DFT results

rev-vdW-DF2//r2SCAN+rVV10 gives the reaction Mo(CO)6 → Mo(CO)5* + CO at a full inhibitor layer of ethanol (bound by EtOH + OH* → C2H5O* + H2O; 5.4 per nm²) on amorphous Al2O3 with 7.2×10¹⁴ OH/cm² (surface cell area 1.11 nm²) (remark: not checked against measurements; a higher saddle may lie on the way; a surface atom is drawn up, over an unknown barrier; an unconfirmed saddle; one patch of a glass that a learned potential made; the slab has a lower form) a transition-state energy relative to the separated reactants of 2.43 eV and an activation barrier relative to the adsorbed state of 2.91 eV.

hybrid DFT (HSE06) gives interstitial As in 1T-HfS2 (space group P-3m1) an As–S nearest-neighbour bond length for charge +1 of 2.64 Å and an As–S nearest-neighbour bond length for charge -1 of 2.21 Å.

PBE0-D3(BJ)//ωB97X-D3(BJ) predicts that Zn(C2H5)2 + Si2H6 → Zn(C2H5)(SiH3) + SiH3CH2CH3 (silylation, gas phase) (remark: not checked against measurements) has an enthalpy change of the reaction at 298 K of -41.9 kJ mol⁻¹.

DFT (r2SCAN) gives an O atom (bonded to 1 In and 3 Zn; 3.58 Å from the defect) at interstitial H (charge +1; as a hydroxyl; nearest metals Zn at 2.4 Å, Zn at 2.4 Å, Zn at 2.4 Å, In at 2.5 Å and In at 2.7 Å) in amorphous InZnO_x (In/Zn = 1/3) (remark: not checked against measurements; a learned potential made the glass; without the cell's charged background, about 0.2 eV higher per unit of positive charge; with the core hole its sign may differ) an O 1s binding energy shift in the initial-state approximation, relative to the O mean in the pristine film of -0.26 eV and a defect-induced initial-state shift in the O 1s binding energy of the same atom of 0.17 eV.

rev-vdW-DF2 on r2SCAN+rVV10 geometries gives the reaction Si-O + HF → Si-F + H-O of one molecule with one Si-O bond in amorphous Si40O70 (SiOₓ, x = 1.75) (a 1.63 Å bond chosen as representative, in a 147° Si–O–Si bridge, with 3 O and 1 Si on the attacked Si and 2 Si on the leaving O) (remark: the same calculation in r2SCAN+rVV10 missed its lab check on reaction energies; the glass is a bond-switching model; the attacked bond doesn't fully break) an energy of the product minus that of the free molecule plus the empty glass of 0.57 eV.

PBE0-D3(BJ)//ωB97X-D3(BJ) predicts that the gas-phase dissociation HfF4(NCMe) → HfF3(NCMe) + F (NCMe: acetonitrile) (remark: not checked against measurements) has a bond dissociation energy at 0 K of 6.22 eV.

ωB97X-D3(BJ) gives the reactant complex (RC) of the protolysis MoF6(g) + N2H4(g) → Mo(NH2NH)F5(g) + HF(g) (multiplicity: singlet) a Mo–F distance (bond broken in the reaction) of 1.86 Å, a molybdenum-fluorine bond order from Mayer analysis for the bond that the reaction breaks of 0.92, a H–N distance (bond broken in the reaction) of 1.02 Å, a hydrogen-nitrogen bond order from Mayer analysis for the bond that the reaction breaks of 0.94, a d(Mo–N) for the bond formed by the reaction of 2.26 Å and a Mayer bond index of the Mo-N bond that the reaction creates of 0.72.

optB88-vdW//rev-vdW-DF2 predicts that the Sc/Si-terminated ScSi(010) surface with a layer of adsorbed CH3 (lattice parameters c < a < b) (supercell area of 1.16 nm²) (remark: not checked against measurements; the surface itself rearranges) has an integral adsorption energy per adsorbate at 10.3 nm⁻² (negative if bound) of -1.69 eV and an integral adsorption energy per adsorbate at 11.2 nm⁻² (negative if bound) of -1.54 eV.

PBE0-D3(BJ) predicts that gaseous WOF4 has an interatomic distance between the central tungsten atom and the oxygen atom of the ligand of 1.666 Å, an interatomic distance between the central tungsten atom and the fluorine atom of the ligand of 1.843 Å, an IAO partial charge of the central W atom of 2.30 e and a QTAIM atomic charge q(W) at the central atom of 3.28 e.

r2SCAN+rVV10//rev-vdW-DF2 gives the reaction HCl* → Cl* + H* on Si-terminated tetragonal MoSi2(112) precovered with 4.8 Cl per nm² (supercell area of 1.24 nm²) (remark: the same calculation in rev-vdW-DF2 missed its lab check on clean surfaces' barriers; the surface itself rearranges; the layer rearranges into a higher form than its reference, and a lower one may exist) an activation barrier relative to the adsorbed reactant of 0.47 eV, a reverse Ea relative to isolated adsorbed products of 1.55 eV, a transition-state energy relative to the gas-phase reactant of 0.23 eV and a coverage-induced shift of the transition-state energy from its clean-surface value, both relative to the gas phase of 0.28 eV.

r2SCAN ΔSCF on HSE06 geometries predicts that a Ga atom (bonded to 4 O at 1.81 to 1.90 Å; 0.4 Å into the amorphous In3GaZn2O8 from the interface) in a stack of amorphous In3GaZn2O8 with an amorphous Al2O3 overlayer (remark: atoms' shifts narrowly missed their lab check; one small model of the interface) has a Ga 2p binding energy shift relative to the average inside the amorphous In3GaZn2O8 of -0.04 eV.

transition-state theory with Eckart tunneling on ωB97M-V//ωB97X-D3(BJ) predicts that the gas-phase reaction SiCl(CH3)3 + N2H4 → Si(CH3)3(NHNH2) + HCl (remark: this method missed its lab check on rates) has a high-pressure-limit log₁₀(reaction efficiency per collision) at 100 °C of -15.5, a high-pressure-limit log₁₀(reaction efficiency per collision) at 200 °C of -13.4, a high-pressure-limit log₁₀(reaction efficiency per collision) at 300 °C of -12.0 and a high-pressure-limit log₁₀(reaction efficiency per collision) at 400 °C of -11.0.

r2SCAN+rVV10 predicts that a shorted ferroelectric capacitor with P4mm PbTiO3(001) meeting the terminal Ir plane of IrAl(001) at both interfaces (17-cation-layer film, PbO termination, CsCl-structured IrAl strained to the film lattice, abrupt monodomain model, polarization pointing from the first layer to the last) (remark: not checked against measurements; the electrode is strained by up to 8.3%) has a mean Bader charge per cation in cation plane 13 of 1.43 e, a mean Bader charge per cation in cation plane 14 of 2.29 e, a mean Bader charge per cation in cation plane 15 of 1.43 e, a mean Bader charge per cation in cation plane 16 of 2.28 e and a mean Bader charge per cation in cation plane 17 of 1.12 e.

HSE06 on r2SCAN+rVV10 geometries predicts that a freestanding (100)-oriented brookite (Pbca) TiO2 film 6 cation layers thick (each surface loses 1 O per 28 Å² cell and gains 2 F per O lost, hkl referred to a 9.2 × 5.4 × 5.1 Å cell) (remark: not checked against measurements; the k-mesh can miss a band edge) has a VBM depth below the mean vacuum level of the two faces of 9.61 eV, an EA (average of both surfaces) of 5.66 eV and a calculated band-gap energy (counting any surface states) of 3.95 eV.

transition-state theory on HSE06-D3(BJ)//r2SCAN+rVV10 predicts that the reaction Si-H* + RuO4 → Si-(RuO4·H)* on β-Si3N4(0001) with 6.0 Si-H/nm² and 6.0 NH/nm² (1.50 nm² supercell, gas pressure 10 Pa) (remark: r2SCAN+rVV10 missed its lab check on sticking probabilities; an electron probably moves on adsorption) has an Arrhenius Ea of the reaction from the adsorbed state at 250 °C of 0.22 eV and a log10 of the first-order rate constant for reaction of the adsorbed species, in s⁻¹, at 250 °C of 10.1.

DFT (r2SCAN) gives a Zn atom (bonded to 4 O; 3.42 Å from the defect) at an O vacancy holding one H (charge +1; as H on metal; the missing O was bonded to 2 In and 1 Zn; nearest metals In at 1.8 Å, Zn at 1.9 Å, In at 2.1 Å, In at 3.3 Å and Zn at 3.4 Å) in amorphous In-Ga-Zn-O (In:Ga:Zn = 3:1:1) (remark: not checked against measurements; a learned potential made the glass; includes a lasting rearrangement of the glass; without the cell's charged background, about 0.2 eV higher per unit of positive charge; with the core hole its sign may differ) a Zn 1s binding energy shift in the initial-state approximation, relative to the Zn mean in the pristine film of -0.19 eV and a defect-induced initial-state shift in the Zn 1s binding energy of the same atom of -0.03 eV.

harmonic transition-state theory on rev-vdW-DF2 gives the reaction cyclo[C(CHC)CCCHCH]* → cyclo[CCCCHCH]* + CHC* on Al-terminated RuAl(100) (remark: this method missed its lab check on barriers) a log10 of the forward rate constant in s⁻¹ at 200 °C of -5.1, a log10 of the forward rate constant in s⁻¹ at 300 °C of -2.0, a log10 of the forward rate constant in s⁻¹ at 400 °C of 0.3 and a log10 kb (s⁻¹ per site, unit coverages) at 300 °C of 7.2.

DFT (r2SCAN) predicts that L12 Al3Zr(111) with a flat, clean surface (lateral cell area of 116 Å²) has a first interlayer spacing relaxation (negative if contracted) of 4.2 %.

r2SCAN with semicore states predicts that an O atom (bonded to 3 In at 2.10 to 2.19 Å) in amorphous In-Ga-Zn-O (In:Ga:Zn = 5:1:3) (quenched structure 2, no defects) (remark: such values missed their lab check; a learned potential made the glass) has a ¹⁷O NMR quadrupolar coupling parameter C_Q of 3.05 MHz.

optB88-vdW on rev-vdW-DF2 geometries predicts that an ordered monolayer of the amine C18H39N (R-NH2 → RNH2*, R = octadecyl) on adsorbate-free Co(0001) surface (4.76 molecules per square nanometre, with 1 in the computational cell) (remark: this kind of calculation missed its lab check; such changes were mostly too negative; noisy by about 0.05 eV) has a ΔΦ of -2.95 eV.

RPBE//rev-vdW-DF2 predicts that AlH2Cp adsorbed on Al/Sc-terminated Al3Sc(111) (remark: the same calculation in rev-vdW-DF2 missed its lab check; some starts fell apart, so it may be short-lived) has a formation energy (against AlH2Cp(g)) of -0.73 eV and a formation energy E_f with respect to solid aluminum and gaseous CH4 and H2 of 6.43 eV.

hybrid DFT (HSE06) predicts that iron substituting for gallium in InGaZnO4 (space group P2/m) (Ga and Zn ordered in rows, charge +1, spin 2, about Cs symmetry, nucleus: O with 1 Fe at 1.89 Å, 1 Ga at 1.92 Å and 1 Zn at 2.02 Å, 1.89 Å from the atom with the most spin, mean of 2 alike) has an oxygen-17 hyperfine interaction tensor eigenvalue closest to zero of -11.4 MHz, a ¹⁷O HFC principal value Aii (second largest in magnitude) of -11.9 MHz, a principal component of A(¹⁷O) with the largest absolute value of -16.7 MHz and a core-polarization contribution to the ¹⁷O isotropic hyperfine coupling constant of 4.24 MHz.

ωB97M-V//r2SCAN+rVV10 with a CCSD(T) cluster correction predicts that the etch step (*Si)2(*SiH)Si(OH) + H2O(g) + H2O(g) → (*Si)2Si(OH)2 + *SiH2 + H2O(g) (H2O breaking the Si-Si dimer bond, with a second H2O as the proton's relay) on one-OH-one-H-per-dimer Si(100)-(2×1) with all OH on the same side of the row (1.18 nm² supercell) (remark: r2SCAN+rVV10 missed its lab check on barriers; a higher saddle may lie on the way) has an Ea from the adsorbed state of 1.84 eV, a transition-state energy relative to the separated reactants of 0.59 eV and a reverse activation barrier relative to the adsorbed products of 1.99 eV.

RPBE//r2SCAN+rVV10 predicts that the reaction Ga* + 3 F* + 2 Al(CH3)3(g) → Ga vacancy + GaF(CH3)2(g) + 2 AlF(CH3)2(g) at a top Ga atom (originally bonded to 5 F) on amorphous GaF3 (1.39 nm² cell) (remark: r2SCAN+rVV10 missed its lab check on which materials etch; one site of one small amorphous model) has an overall reaction energy, normalized per atom removed of -0.92 eV.